| crystal | space group | case | method | remark | result |
|---|---|---|---|---|---|
| monoclinic HfO2 | P21/c | C on O's site next to Sr on Hf's site, charge +2, on the O site with 3 Hf at 2.04 to 2.14 Å, atom: C with 2 O at 1.30 to 1.35 Å and 2 Hf at 2.38 to 2.58 Å, part of the defect | r2SCAN ΔSCF | such values missed their lab check | initial-state term of ΔEB(C 1s) (reference: interstitial C, defect charge +4) -3.15 eV |
| the reaction SiFI2* → SiI2* + F* on Si-terminated HfSi(210) (axes b < c < a) | - | - | harmonic transition-state theory on rev-vdW-DF2 | this method missed its lab check on barriers | log10 of the forward rate constant in s⁻¹ at 200 °C 5.5; log10 of the forward rate constant in s⁻¹ at 300 °C 6.7; log10 of the forward rate constant in s⁻¹ at 400 °C 7.6; log10 of the reverse reaction rate per site in s⁻¹ at unit coverages and 300 °C 4.8 |
| IrAl intermetallic | Pm-3m | vanadium atom occupying an aluminum lattice site | RPBE on r2SCAN geometries | not checked against measurements | solution energy of V relative to bulk V and bulk Al 1.45 eV |
| gallium zinc oxide (amorphous, 5 Ga per 1 Zn) | - | metal with a share of the trapped electrons at an O vacancy holding one H (charge -1; with two electrons trapped on metals) | r2SCAN ΔSCF | not checked against measurements; a learned potential made the glass; some sites include a lasting rearrangement of the glass | 1-sigma scatter of the Ga 2p core-electron binding energy shift (ΔCEBE) across 52 sites where the atom concerned is gallium 0.23 eV |
| Al(CH3)3 adsorbed on Al-terminated Al3Ta(110) precovered with 7.2 Br per nm² | - | simulation cell of 1.4 nm² in the surface plane | optB88-vdW//rev-vdW-DF2 | the same calculation in rev-vdW-DF2 missed its lab check on clean surfaces; the surface itself rearranges; the layer rearranges into a lower form than its reference; an adsorbed state may be short-lived; the layer has a lower arrangement that the search missed; may include a further rebuilding of the surface; it binds differently on the clean surface | change in E_ads with respect to the pristine surface (positive = less strongly bound) 0.43 eV |
| (0001)-oriented wurtzite Al0.67Sc0.33N between short-circuited titanium-terminated TiN(111) electrodes | - | 8 cation planes thick, ordered alloy with zigzag chains of the rarer cation, rock-salt TiN strained to fit the film, single domain, with Mg in place of all the outermost cations at its top interface, polarized away from the top interface, planes counted from the interface that the polarization points away from | r2SCAN+rVV10 | not checked against measurements; the electrode is strained by up to 5.6% | Bader charge averaged over the cations in cation plane 1 1.67 e; Bader charge averaged over the cations in cation plane 2 2.23 e; Bader charge averaged over the cations in cation plane 3 2.24 e; Bader charge averaged over the cations in cation plane 4 2.24 e; Bader charge averaged over the cations in cation plane 5 2.24 e; Bader charge averaged over the cations in cation plane 6 2.24 e |
| Si | - | Si_i center, spin state with total moment 0 μB for defect charge 0 and 1 μB for defect charge -1 | DD-r2SCAN | such values missed their lab check | relaxation energy in charge state 0, from the equilibrium geometry of charge state -1 0.06 eV; Huang–Rhys S of the final charge state 0 after a vertical transition at the geometry of charge state -1 3.0; effective mode energy in charge state 0, one-dimensional 0/-1 configuration coordinate 21 meV; relaxation energy in charge state -1, from the equilibrium geometry of charge state 0 0.06 eV; Huang–Rhys S of the final charge state -1 after a vertical transition at the geometry of charge state 0 2.9; effective mode energy in charge state -1, one-dimensional 0/-1 configuration coordinate 21 meV |
| amorphous In-Ga-Zn oxide (In:Ga:Zn = 1:4:1) | - | O atom (neighbours Ga at 1.91 Å (which has 5 O), In at 2.06 Å (5 O), In at 2.15 Å (5 O); 3.54 Å from the defect) at an O vacancy (charge 0; the missing O was bonded to 1 In, 2 Ga and 1 Zn; nearest metals Ga at 1.5 Å, Zn at 1.8 Å, In at 2.3 Å, Ga at 2.8 Å and Zn at 3.1 Å), 1 eV broadening, energy scale calibrated to ZnO's measured peak | LAK with a full core hole on r2SCAN geometries | not checked against measurements; a learned potential made the glass | peak absorption cross section at the oxygen K edge (1st peak out of 2) 0.75 Mb; X-ray absorption cross-section σ at the 2nd of 2 O K-edge peaks 0.80 Mb |
| nickel silicide (Ni3Si) | Pm-3m | osmium hopping between interstitial positions | r²SCAN | - | Q_Bader(Os), lowest-energy state -0.67 e; magnetic moment of Os in the lowest-energy state 0 μB; relaxation volume in the lowest-energy state 23.7 Å3; d_min(Os-Ni) in the lowest-energy configuration 2.47 Å; d_min(Os-Si) in the lowest-energy configuration 2.51 Å |
| WSe2 (2H polytype, P63/mmc) containing 6.7×10²⁰ Ti atoms per cm³ on 4.17% of its W lattice sites | - | layered bulk, neutral dopants in a periodic supercell, undoped r2SCAN+rVV10 lattice parameters, without SOC | TASK on r2SCAN+rVV10 geometries | not checked against measurements; its carriers are neither clearly free nor bound; the valence band edge is ill-defined | minority-spin VB edge shift (doped − undoped), lowest split level -0.429 eV; host VBM character of the lowest VBM-derived minority-spin level 25 %; ΔE_VBM (doped − undoped, 2nd-lowest sublevel, minority spin) 0.267 eV; spectral weight of the second-lowest VBM-derived level (minority spin) 74 % |
| gaseous Cr(CO)5(PH3) | - | name: pentacarbonyl(phosphine)chromium | binary-encounter-Bethe (BEB) theory on Hartree-Fock orbitals with an ωB97M-V threshold | not checked against measurements; its ionization threshold is unsure | kiz (Maxwellian, Te = 2 eV) 6.5e-16 m³/s; kiz (Maxwellian, Te = 3 eV) 3.9e-15 m³/s; kiz (Maxwellian, Te = 5 eV) 2.2e-14 m³/s; kiz (Maxwellian, Te = 10 eV) 1.2e-13 m³/s |
| bare anatase TiO2(101) | - | Si atom (bonded to O and 3 C) of intact adsorbed SiMe3(OMe), coverage 0.86 per nm² | r2SCAN ΔSCF on r2SCAN+rVV10 geometries | not checked against measurements | core-level Si 2p3/2 binding-energy shift (relative to Si bonded to O and 3 C in gaseous SiMe3(OMe)) 0.41 eV; initial-state part of the Si 2p3/2 shift (relative to Si bonded to O and 3 C in gaseous SiMe3(OMe)) 1.49 eV; final-state (screening) part of the Si 2p3/2 shift (relative to Si bonded to O and 3 C in gaseous SiMe3(OMe)) -1.08 eV |
| the reactant complex of the gas-phase insertion WH2Cp2 + SiF2 → WH(SiHF2)Cp2 | - | singlet | ωB97M-V//ωB97X-D3(BJ) | not checked against measurements | enthalpy at 298 K with respect to the infinitely separated reactants -47.7 kJ mol⁻¹ |
| bare Ge(001)-2×1 | - | band of the Si-H stretch of SiH2 bonded to C and Ge (2 modes per cell) at the reacting site after the step SiH3CH3(g) → SiH2CH3* + H* (at the two atoms of one dimer (bare Ge and bare Ge)), lateral cell size 2.6 nm² | r2SCAN+rVV10 | the product may have lower forms | intensity-weighted mean harmonic frequency 2185 1/cm; 0→1 transition wavenumber (Morse oscillator estimate) 2107 1/cm; vibrational wavenumber in the harmonic approximation with hydrogen exchanged for deuterium 1570 1/cm |
| H2/RuAl(110) with mixed Al/Ru termination | - | - | r2SCAN+rVV10//rev-vdW-DF2 | the same calculation in rev-vdW-DF2 missed its lab check on binding energies; the slab's lower magnetic state isn't used | adsorption Gibbs free energy ΔG_ads(T, p) at T = 200 °C and p = 10 Pa, harmonic approximation 0.00 eV; adsorption Gibbs free energy ΔG_ads(T, p) at T = 300 °C and p = 10 Pa, harmonic approximation 0.19 eV; adsorption Gibbs free energy ΔG_ads(T, p) at T = 400 °C and p = 10 Pa, harmonic approximation 0.38 eV |
| wurtzite GaN | P63mc | Be on Ga's site next to Zn on Ga's site, net spin 1 μB at charge -1 and 0 μB at charge -2 | r²SCAN | the pair isn't bound at some charges; from an extrapolated curve; such barriers missed their lab check, and real ones can be far lower | ΔEb for e⁻ capture (Marcus), initial charge state -1 1.72 eV; classical thermal barrier for hole capture from the 1D configuration-coordinate model, starting charge state -2 0.22 eV; Marcus barrier for valence-band hole capture by the -2 charge state 0.14 eV |
| bare tetragonal SrTiO3(001), TiO2-ended | - | ordered monolayer of the carboxylic acid C11H5F17O2 (R-COOH → RCOO* + H*, R = 1H,1H,2H,2H-perfluorodecyl, H* on a surface anion), 3.3 molecules/nm², 1 per cell | rev-vdW-DF2 | this kind of calculation missed its lab check | d_SAM (top uncoated-surface atom to top adsorbate atom, excl. H) 14.5 Å |
| silanol-terminated SiO2 (α-cristobalite, (101) face) with 4.9 single ≡Si–OH sites per nm² | - | O atom (in C3H9O4Si; bonded to O and C) of the adsorbed product of the step O-SiHMe(OEt)* + O3 → O-SiH(OEt)(OOOMe)* (earlier: SiHMe(OEt)2 binds at O-H and loses OEt as EtOH), at a coverage of 0.61/nm² | r2SCAN ΔSCF on r2SCAN+rVV10 geometries | not checked against measurements; the product may have lower forms | initial-state contribution to the O 1s core-level shift relative to O bonded to O in gas-phase O3 -0.75 eV |
| planar-constrained hexagonal h-GaN with 16.7% of the cations replaced by In | - | pinned to the wurtzite polymorph's (0001) surface mesh, biaxial in-plane strain of +2%, cation disorder from a single Ga40In8N48 SQS | DFT-LDA | not checked against measurements | energy relative to the wz film 458.4 meV per formula unit |
| antipolar orthorhombic (Pbca) ZrO2 with Be on 3.12% of the cation sites and compensating vacancies on 1.56% of the O sites | - | clamped to the polar phase's (001) plane at +2% biaxial strain, in its own lowest orientation, one quasi-random Zr31BeO63 cell | r2SCAN+rVV10 | - | mean net Bader charge of Be 1.75 e; mean net Bader charge of Zr 2.69 e; mean net Bader charge of O -1.35 e |
| gas-phase dissociation WCl5(NEt2)⁺ → WCl5 + NEt2⁺ (rearranged) | - | - | ωB97M-V//ωB97X-D3(BJ) | not checked against measurements; the ion is at best metastable | fragmentation energy at 0 K -1.60 eV |
| a-InGaZnO (In:Ga:Zn = 3:2:1) | - | Ga atom (bonded to 4 O; 3.72 Å from the defect) at an O vacancy holding one H (charge -1; as H on metal; the missing O was bonded to 1 In, 1 Ga and 2 Zn; nearest metals Ga at 1.8 Å, Zn at 2.1 Å, In at 2.4 Å, Zn at 2.7 Å and Ga at 3.2 Å) | LAK on r2SCAN geometries | such values missed their lab check; a learned potential made the glass; it may ionize in a larger cell; metals trap two of the electrons, and in HSE06 such forms are almost never as stable as charge +1 | ⁷¹Ga NMR quadrupolar coupling parameter C_Q 14.3 MHz |
| amorphous In-Zn oxide (In:Zn = 2:1) | - | Zn atom (bonded to 4 O; 3.63 Å from the defect) at an O vacancy holding two H (charge 0; as two H on metals; the missing O was bonded to 4 In; nearest metals In at 1.7 Å, In at 2.4 Å, In at 2.4 Å, In at 2.8 Å and Zn at 3.7 Å) | r²SCAN | not checked against measurements; a learned potential made the glass; includes a lasting rearrangement of the glass; with the core hole its sign may differ | Zn 1s binding energy shift in the initial-state approximation, relative to the Zn mean in the pristine film 0.27 eV; Zn 1s binding energy shift without final-state effects, relative to the same atom in the absence of the defect 0.24 eV |
| cleavage of Si3H8* into SiH3SiH2SiH2* + H* on a CoSi2(111) slab terminated by Si and pre-covered by 3.6 CO per nm² | - | simulation cell of 1.12 nm² in the surface plane | rev-vdW-DF2 | - | d(Si–H) at the transition state for the bond being cleaved 1.73 Å; magnitude of the imaginary vibrational wavenumber at the saddle point, slab kept rigid 460 1/cm; net Bader charge of the adsorbate at the transition state -0.16 e; zero-point vibrational energy correction to the forward reaction barrier -0.05 eV |